Computed values

## Au3Si (space group P63/mmc)
LDA results
density of states within about 0.2 eV of the Fermi energy: 0.284 states/eV per atom